## a-HfO$_2$ (6.7 OH/nm²), reaction HfCpCl3 → Hf(C5H5)Cl2* + Cl* (HfCpCl3 = trichloro(cyclopentadienyl)hafnium), surface cell area 1.19 nm², p = 10 Pa
transition-state theory on HSE06-D3(BJ)//r²SCAN+rVV10 results
remark: r2SCAN+rVV10 missed its lab check on sticking probabilities; one patch of a glass that a learned potential made
decadic logarithm of the rate coefficient in s⁻¹ for reaction out of the adsorbed state at 250 °C: 6.1

## bare (110) face of tungsten, reaction Hf(NO3)4 → HfN4O12* (with its ring open) at a full inhibitor layer of acetic acid (bound by AcOH → C2H3O2* + ½ H2; 7.4 per nm²), surface cell area 1.48 nm², p = 10 Pa
transition-state theory on rev-vdW-DF2//r²SCAN+rVV10 results
remark: not checked against measurements; a higher saddle may lie on the way; an unconfirmed saddle; its electronic state is in doubt; other bonds change too; the adsorbed precursor is ionized, so this holds only at about one per cell; the inhibitors move aside, over an unknown barrier; with estimated vibrations
decadic logarithm of the rate coefficient in s⁻¹ for reaction out of the adsorbed state at 250 °C: 6.8

## a-SiO$_2$ (4.1 OH/nm²), reaction O-H* + Ru(dmbd)(CO)3 → O-Ru(CO)3(dmbd·H)* (Ru(dmbd)(CO)3 = tricarbonyl(2,3-dimethylbutadiene)ruthenium) at a full inhibitor layer of trimethoxy(propyl)silane (bound by Si(nPr)(OMe)3 + H* → SiC5H13O2* + CH4O; 2.8 per nm²), surface cell area 1.45 nm², p = 10 Pa
transition-state theory on ωB97M-V//r²SCAN+rVV10 results
remark: not checked against measurements; from a constrained structure, not a true saddle; one patch of a glass that a learned potential made; the slab has a lower form; with estimated vibrations
decadic logarithm of the rate coefficient in s⁻¹ for reaction out of the adsorbed state at 250 °C: -39.7

## OH-terminated disordered RuO$_2$ layer on Ru(0001) at 3.8 OH/nm², modelling native ruthenium oxide, reaction Ru(tmm)(CO)3 → Ru(tmm)(CO)2* + CO (Ru(tmm)(CO)3 = tricarbonyl(trimethylenemethane)ruthenium) at a full inhibitor layer of bis(dimethylamino)dimethylsilane (bound by SiMe2(NMe2)2 + H* → SiC4H12N* + C2H7N; 1.9 per nm²), surface cell area 1.57 nm², p = 10 Pa
transition-state theory on optB88-vdW//r²SCAN+rVV10 results
remark: not checked against measurements; a spectator ligand has slipped on or left its metal; from a constrained structure, not a true saddle; its electronic state is in doubt; one patch of a glass that a learned potential made; the constraint may raise the top; the true top may be higher; with estimated vibrations
decadic logarithm of the rate coefficient in s⁻¹ for reaction out of the adsorbed state at 250 °C: -14.0

## bare Ru(0001), reaction Ru(tmm)(CO)3 → Ru(tmm)(CO)2* + CO* (Ru(tmm)(CO)3 = tricarbonyl(trimethylenemethane)ruthenium) at a full inhibitor layer of pyridine (bound by pyridine → pyridine*; 2.5 per nm²), 1.57 nm² cell, gas at 10 Pa
transition-state theory on rev-vdW-DF2//r²SCAN+rVV10 results
remark: not checked against measurements; from a constrained structure, not a true saddle; the inhibitors move aside, over an unknown barrier; the top may be a constrained point on the way into the layer; with estimated vibrations
decadic logarithm of the rate coefficient in s⁻¹ for reaction out of the adsorbed state at 250 °C: -2.8

## β-Si$_3$N$_4$(0001) surface terminated with 6.0 OH nm⁻² and 6.0 NH nm⁻², reaction O-[C4H12NSi]* + Ru(EtCp)2 → O-Ru(EtCp)* + [C4H12NSi]EtCp (Ru(EtCp)2 = bis(ethylcyclopentadienyl)ruthenium) at a full inhibitor layer of bis(dimethylamino)dimethylsilane (bound by SiMe2(NMe2)2 + H* → SiC4H12N* + C2H7N; 2.0 per nm²), less one molecule per cell,, surface cell area 1.50 nm², p = 10 Pa
transition-state theory on optB88-vdW//r²SCAN+rVV10 results
remark: not checked against measurements; from a constrained structure, not a true saddle; the slab has a lower form; with estimated vibrations
decadic logarithm of the rate coefficient in s⁻¹ for reaction out of the adsorbed state at 250 °C: -46.3

## amorphous TiO2 with 4.1 OH per nm², reaction O-H* + Ru(tmm)(CO)3 → O-Ru(CO)3(tmm·H)* (Ru(tmm)(CO)3 = tricarbonyl(trimethylenemethane)ruthenium) at a full inhibitor layer of butanethiol (bound by BuSH + OH* → C4H9S* + H2O; 2.7 per nm²), less one molecule per cell,, 1.46 nm² cell, gas at 10 Pa
transition-state theory on ωB97M-V//r²SCAN+rVV10 results
remark: not checked against measurements; one patch of a glass that a learned potential made; with estimated vibrations
decadic logarithm of the rate coefficient in s⁻¹ for reaction out of the adsorbed state at 250 °C: 3.4

## bare (111) face of copper, reaction HfCp(NMe2)3 → Hf(C5H5)(NMe2)2* + NMe2* (HfCp(NMe2)3 = (cyclopentadienyl)tris(dimethylamido)hafnium) at a full inhibitor layer of hexafluoroacetylacetone (enol) (bound by Hhfac → C5HO2F6* + ½ H2; 2.7 per nm²), surface cell area 1.48 nm², p = 10 Pa
transition-state theory on rev-vdW-DF2//r²SCAN+rVV10 results
remark: not checked against measurements; from a constrained structure, not a true saddle; the inhibitors move aside, over an unknown barrier; with estimated vibrations
decadic logarithm of the rate coefficient in s⁻¹ for reaction out of the adsorbed state at 250 °C: -18.0

## bare Mo(110), reaction HexSH → C6H13* + S* + H* (in which further bonds part too; HexSH = hexanethiol), 1.12 nm² cell, gas at 10 Pa
transition-state theory on optB88-vdW//r²SCAN+rVV10 results
remark: r2SCAN+rVV10 missed its lab check on sticking probabilities; crowded by its periodic images; with estimated vibrations
decadic logarithm of the rate coefficient in s⁻¹ for reaction out of the adsorbed state at 250 °C: 4.8

## a-Al$_2$O$_3$ (7.2 OH/nm²), reaction O-H* + MoCl5 → O-MoCl4* + HCl at a full inhibitor layer of phenol (bound by phenol + OH* → C6H5O* + H2O; 3.6 per nm²), surface cell area 1.11 nm², p = 10 Pa
transition-state theory on HSE06-D3(BJ)//r²SCAN+rVV10 results
remark: not checked against measurements; from a constrained structure, not a true saddle; its electronic state is in doubt; one patch of a glass that a learned potential made; the slab has a lower form; with estimated vibrations
decadic logarithm of the rate coefficient in s⁻¹ for reaction out of the adsorbed state at 400 °C: -8.1

## hydroxylated m-ZrO$_2$($\bar{1}$11) with 4.5 bridging OH/nm², reaction Ru(tmm)(CO)3 → Ru(tmm)(CO)2* + CO (Ru(tmm)(CO)3 = tricarbonyl(trimethylenemethane)ruthenium) at a full inhibitor layer of bis(dimethylamino)dimethylsilane (bound by SiMe2(NMe2)2 + H* → SiC4H12N* + C2H7N; 2.3 per nm²), surface cell area 1.33 nm², p = 10 Pa
transition-state theory on rev-vdW-DF2//r²SCAN+rVV10 results
remark: not checked against measurements; from a constrained structure, not a true saddle; the reference layer relaxed to a lower form; with estimated vibrations
decadic logarithm of the rate coefficient in s⁻¹ for reaction out of the adsorbed state at 250 °C: -44.3

## bare (100) face of TiN, reaction [C6H6N]* + Ru(tmm)(CO)3 → [C6H6N]Ru(tmm)(CO)2* + CO (Ru(tmm)(CO)3 = tricarbonyl(trimethylenemethane)ruthenium) at a full inhibitor layer of aniline (bound by aniline → C6H6N* + ½ H2; 4.5 per nm²), surface cell area 1.78 nm², p = 10 Pa
transition-state theory on rev-vdW-DF2//r²SCAN+rVV10 results
remark: not checked against measurements; from a constrained structure, not a true saddle; its electronic state is in doubt; with estimated vibrations
decadic logarithm of the rate coefficient in s⁻¹ for reaction out of the adsorbed state at 250 °C: -44.9